Calculated properties

| compound | method | remark | E_a relative to separately adsorbed reactants [eV] |
|---|---|---|---|
| surface reaction Mo(OH)Cl3(ads) + H(ads) → MoCl3(ads) + H2O(ads) on Mo(110) | RPBE//rev-vdW-DF2 | only an estimate, as no saddle converged; further bonds break past the saddle | 1.92 |